Simulation summary

## clean (0001) surface of ruthenium, reaction Ru(EtCp)2 → C14H17Ru* + H* (by C-H scission; Ru(EtCp)2 = bis(ethylcyclopentadienyl)ruthenium) at a full inhibitor layer of (dimethylamino)dimethyl(octyl)silane (bound by SiMe2(nOct)(NMe2) → SiC12H28N* + ½ H2; 1.9 per nm²), less one molecule per cell,, supercell area 1.57 nm², p_gas = 10 Pa
transition-state theory on optB88-vdW//r²SCAN+rVV10 results
remark: not checked against measurements; the reference layer relaxed to a lower form; with estimated vibrations
Arrhenius activation energy for reaction from the adsorbed state (250 °C): 0.93 eV
base-10 logarithm of the unimolecular rate constant from the adsorbed state in s⁻¹ at 250 °C: 3.9
lg(k_rev/s⁻¹), T = 250 °C: 6.0
log10 of the reaction probability per impingement at T = 250 °C: -2.0

## clean TiN(100) surface, reaction [C3H3N2]* + Ru(EtCp)2 → EtCp* + [C3H3N2]Ru(EtCp)* (Ru(EtCp)2 = bis(ethylcyclopentadienyl)ruthenium) at a full inhibitor layer of imidazole (bound by imidazole → C3H3N2* + ½ H2; 3.9 per nm²), less one molecule per cell,, supercell area 1.78 nm², p_gas = 10 Pa
transition-state theory on optB88-vdW//r²SCAN+rVV10 results
remark: not checked against measurements; a lower path may exist; from a constrained structure, not a true saddle; the constraint may raise the top; with estimated vibrations
Arrhenius activation energy for reaction from the adsorbed state (250 °C): 1.63 eV
base-10 logarithm of the unimolecular rate constant from the adsorbed state in s⁻¹ at 250 °C: -2.7
lg(k_rev/s⁻¹), T = 250 °C: 9.0
log10(forward TOF / s⁻¹) at 250 °C, without the back reaction: -2.7

## OH-terminated wurtzite ZnO(0001) with a bridging hydroxyl density of 5.6 nm⁻², bis(ethylcyclopentadienyl)ruthenium adsorbed, supercell area of 1.08 nm²
transition-state theory on ωB97M-V//r²SCAN+rVV10 results
remark: not checked against measurements; the polar slab has an unscreened field
Arrhenius activation energy of molecular desorption at 250 °C: 1.09 eV
common logarithm of k_des in s⁻¹ for the molecularly adsorbed species leaving intact at 150 °C: 4.6
common logarithm of k_des in s⁻¹ for the molecularly adsorbed species leaving intact at 250 °C: 7.2
common logarithm of k_des in s⁻¹ for the molecularly adsorbed species leaving intact at 350 °C: 8.8
common logarithm of k_des in s⁻¹ for the molecularly adsorbed species leaving intact at 450 °C: 10.0

## a-MoO3 with 4.1 OH/nm² (Mo native oxide model), reaction Ru(EtCp)2 → C14H17Ru* + H* (by C-H scission; Ru(EtCp)2 = bis(ethylcyclopentadienyl)ruthenium) at a full inhibitor layer of acetic acid (bound by AcOH + OH* → C2H3O2* + H2O; 4.1 per nm²), less one molecule per cell,, supercell area of 1.46 nm²
optB88-vdW//r²SCAN+rVV10 results
remark: not checked against measurements; a structure isn't fully relaxed; one patch of a glass that a learned potential made; the reference layer relaxed to a lower form
E(adsorbed products) − E(separated reactants): -0.39 eV

## (2×1) oxygen-covered Mo(110) surface (½ ML in threefold sites), reaction Hf(NMe2)4 → C8H23HfN4* + H* (by C-H scission, on the surface's metal atoms; Hf(NMe2)4 = tetrakis(dimethylamido)hafnium) at a full inhibitor layer of butanethiol (bound by BuSH → C4H9S* + ½ H2; 5.0 per nm²), less one molecule per cell,, supercell area of 1.82 nm²
optB88-vdW//r²SCAN+rVV10 results
remark: not checked against measurements; an unconfirmed saddle; the inhibitors move aside, over an unknown barrier; the reference layer relaxed to a lower form
TS energy relative to separated reactants: 0.60 eV
transition-state energy relative to the adsorbed state: 1.54 eV
change in transition-state energy due to the inhibitor (inhibited − uninhibited, most favorable site on each): 2.83 eV

## a-SiO2 with a surface OH coverage of 4.1 per nm², reaction O-H* + AlH3(NMe3) → O-AlH2(NMe3)* + H2 (AlH3(NMe3) = trihydrido(trimethylamine)aluminium) at a full inhibitor layer of (dimethylamino)trimethylsilane (bound by SiMe3(NMe2) + H* → SiC3H9* + C2H7N; 2.8 per nm²), less one molecule per cell,, supercell area 1.45 nm², p_gas = 10 Pa
transition-state theory on rev-vdW-DF2//r²SCAN+rVV10 results
remark: not checked against measurements; one patch of a glass that a learned potential made; the slab has a lower form; with estimated vibrations
base-10 logarithm of the unimolecular rate constant from the adsorbed state in s⁻¹ at 250 °C: 3.8

## clean (111) surface of iridium, reaction MoCl5 → MoCl4* + Cl* at a full inhibitor layer of aniline (bound by aniline → aniline*; 1.3 per nm²), less one molecule per cell,, supercell area 1.59 nm², p_gas = 10 Pa
transition-state theory on optB88-vdW//r²SCAN+rVV10 results
remark: not checked against measurements; the product can fall back, so it assumes a further step that takes 1 s; with estimated vibrations
log10 of the net rate per site in s⁻¹ at 250 °C, ignoring competing reactions: 0.5
log10 of the net rate per site in s⁻¹ at 400 °C, ignoring competing reactions: 0.6
log10 of the net rate per site in s⁻¹ at 550 °C, ignoring competing reactions: 0.6

## bare amorphous Al2O3, tricarbonyl(trimethylenemethane)ruthenium adsorbed on a full inhibitor layer of (dimethylamino)trimethylsilane (bound by SiMe3(NMe2) → SiC4H12N* + CH3*; 0.9 per nm²), 1.11 nm² cell, gas at 10 Pa
transition-state theory on HSE06-D3(BJ)//r²SCAN+rVV10 results
remark: not checked against measurements; one patch of a glass that a learned potential made; with estimated vibrations
log10 of the equilibrium site occupancy (fraction of sites) by the intact molecule at 250 °C, neglecting reactions: -4.7

## bare W(110), reaction [C6H5N]H* + Hf(NEtMe)4 → [C6H5N]Hf(NEtMe)3* + HNEtMe (Hf(NEtMe)4 = tetrakis(ethylmethylamido)hafnium) at a full inhibitor layer of aniline (bound by aniline → C6H6N* + ½ H2; 2.7 per nm²), 1.48 nm² cell, gas at 10 Pa
transition-state theory on optB88-vdW//r²SCAN+rVV10 results
remark: not checked against measurements; with estimated vibrations
log10 of the net rate per site in s⁻¹ at 150 °C, ignoring competing reactions: -1.4
log10 of the net rate per site in s⁻¹ at 250 °C, ignoring competing reactions: -2.6
log10 of the net rate per site in s⁻¹ at 350 °C, ignoring competing reactions: -3.3

## bare Cu(111), reaction [C3H7O]* + Hf(NMe2)4 → NMe2* + [C3H7O]Hf(NMe2)3 (Hf(NMe2)4 = tetrakis(dimethylamido)hafnium) at a full inhibitor layer of isopropanol (bound by iPrOH → C3H7O* + ½ H2; 3.4 per nm²), less one molecule per cell,, 1.48 nm² cell, gas at 10 Pa
transition-state theory on optB88-vdW//r²SCAN+rVV10 results
remark: not checked against measurements; from a constrained structure, not a true saddle; the products lie above the transition state; the top may be a constrained point on the way into the layer; with estimated vibrations
Arrhenius activation energy for reaction from the adsorbed state (250 °C): 0.86 eV
base-10 logarithm of the unimolecular rate constant from the adsorbed state in s⁻¹ at 250 °C: 1.6
lg(k_rev/s⁻¹), T = 250 °C: 3.6
log10 of the reaction probability per impingement at T = 250 °C: -7.6

## amorphous WO3 with 4.1 OH per nm² (a model of tungsten's native oxide), carrying the product of O-H* + MoCp2H2 → O-MoH2(C5H5)* + CpH, H2 adsorbed, supercell area of 1.46 nm²
r²SCAN+rVV10 results
remark: one patch of a glass that a learned potential made
dipole moment change per cell upon adsorption (positive end outward = positive): 0.01 e Å
zero-point vibrational energy correction to E_ads: 0.07 eV
entropy of adsorption in the harmonic approximation at 250 °C and 1 bar: -85 J/(mol K)

## hydroxylated monoclinic ZrO2(-111), with 4.5 bridging OH per nm², carrying the product of Ru(dmbd)(CO)3 → Ru(dmbd)(CO)2* + CO, reaction Ru(dmbd)(CO)2* + H2 → Ru(dmbd)(CO)(H2)* + CO, supercell area 1.33 nm², p_gas = 10 Pa
transition-state theory on r²SCAN+rVV10 results
remark: not checked against measurements
log10 of the forward prefactor in s⁻¹ at 250 °C, with the adsorbed state as the initial state: 12.8
base-10 logarithm of the unimolecular rate constant from the adsorbed state in s⁻¹ at 250 °C: -4.4

## θ-TaN(0001), with a full layer of NH in the places of the next N, reaction N-H* + MoF6 → N-MoF5* + HF, 0.89 nm² cell
r²SCAN+rVV10 results
remark: this method missed its lab check on barriers; includes a rearrangement of the surface; its electronic state is in doubt
transition-state energy relative to the adsorbed state: 1.60 eV

## amorphous Si3N4 with 4.3 NH2 and 4.3 NH per nm², reaction N-H* + Ir(acac)3 → N-Ir(acac)2* + Hacac (Ir(acac)3 = tris(acetylacetonato)iridium), 2.33 nm² cell, gas at 10 Pa
transition-state theory on optB88-vdW//r²SCAN+rVV10 results
remark: not checked against measurements; its edge-sharing tetrahedra may be unusually reactive; one patch of a glass that a learned potential made; the slab has a lower form
Ea for desorption of the gaseous product (Arrhenius, 250 °C): 1.22 eV
250 °C desorption rate constant of the gaseous product, as log10(k/s⁻¹): 8.2

## a-HfO2 with a surface OH coverage of 6.7 per nm², reaction O-H* + HfCp(OMe)3 → O-Hf(OMe)3* + CpH (HfCp(OMe)3 = (cyclopentadienyl)trimethoxohafnium) at a full inhibitor layer of aniline (bound by aniline + OH* → C6H6N* + H2O; 4.2 per nm²), less one molecule per cell,, supercell area 1.19 nm², p_gas = 10 Pa
transition-state theory on HSE06-D3(BJ)//r²SCAN+rVV10 results
remark: not checked against measurements; a higher saddle may lie on the way; one patch of a glass that a learned potential made; the top may be a constrained point on the way into the layer; with estimated vibrations
log10 of the net rate per site in s⁻¹ at 150 °C, ignoring competing reactions: -8.2
log10 of the net rate per site in s⁻¹ at 250 °C, ignoring competing reactions: -8.4
log10 of the net rate per site in s⁻¹ at 350 °C, ignoring competing reactions: -8.5

## wurtzite CoO(0001) with 5.7 bridging OH per nm² (a model of cobalt's native oxide), reaction Si(nPr)(OMe)3 → Si(nPr)(OMe)2* + OMe* (Si(nPr)(OMe)3 = trimethoxy(propyl)silane), 1.40 nm² cell, gas at 10 Pa
transition-state theory on rev-vdW-DF2//r²SCAN+rVV10 results
remark: this method missed its lab check on sticking probabilities; a higher saddle may lie on the way; a lower path may exist; includes a rearrangement of the surface; this method nearly closes the oxide's gap; with estimated vibrations
base-10 logarithm of the unimolecular rate constant from the adsorbed state in s⁻¹ at 250 °C: 6.7

## Si0.5Ge0.5(100) surface in which each Si–Ge dimer has OH on Si and H on Ge, with the OH alternating between the two sides of the row, MoO2Cl2 adsorbed, supercell area 1.22 nm², p_gas = 10 Pa
transition-state theory on optB88-vdW//r²SCAN+rVV10 results
remark: not checked against measurements; a lower, reacted state exists; one random arrangement of the alloy
log10 of the equilibrium site occupancy (fraction of sites) by the intact molecule at 250 °C, neglecting reactions: -5.6

## clean (0001) surface of cobalt, reaction CoCp2 → Co(C5H5)* + C5H5* (CoCp2 = bis(cyclopentadienyl)cobalt) at a full inhibitor layer of acetic acid (bound by AcOH → C2H3O2* + ½ H2; 6.8 per nm²), less one molecule per cell,, supercell area 1.47 nm², p_gas = 10 Pa
transition-state theory on r²SCAN+rVV10 results
remark: not checked against measurements; a structure isn't fully relaxed; from a constrained structure, not a true saddle; its electronic state is in doubt; the inhibitors move aside, over an unknown barrier; with estimated vibrations
log10 of the forward prefactor in s⁻¹ at 250 °C, with the adsorbed state as the initial state: 11.2
base-10 logarithm of the unimolecular rate constant from the adsorbed state in s⁻¹ at 250 °C: -26.7

## AlN(0001), with NH2 on three in four of the top Al atoms and NH3 on the rest, carrying the product of RuCpEt(CO)2 → Ru(C5H5)Et(CO)* + CO, reaction Ru(C5H5)Et(CO)* + H2 → RuHEt(CO)* + CpH, supercell area of 1.00 nm²
rev-vdW-DF2//r²SCAN+rVV10 results
remark: not checked against measurements; the polar slab has an unscreened field; the precursor's own reaction is doubtful
transition-state energy relative to the adsorbed state: 0.79 eV
TS energy relative to separated reactants: 0.69 eV
ΔE_rxn (separated reactants → separated products): 1.23 eV

## Si(100)-(2×1), with one H on each dimer atom, reaction Si-H* + Hf(OiPr)4 → Si-Hf(OiPr)3* + iPrOH (Hf(OiPr)4 = tetraisopropoxohafnium), 2.36 nm² cell
HSE06-D3(BJ)//r²SCAN+rVV10 results
remark: not checked against measurements
E(adsorbed products) − E(separated reactants): -0.22 eV
ΔE_rxn (separated reactants → separated products): 0.25 eV
desorption energy of the gaseous by-product: 0.47 eV

## pristine C54-TiSi2(001), (cyclopentadienyl)trimethoxohafnium adsorbed, supercell area of 1.57 nm²
RPBE//r²SCAN+rVV10 results
remark: not checked against measurements; the slab has a lower form
energy of molecular adsorption, with negative values meaning bound: -1.03 eV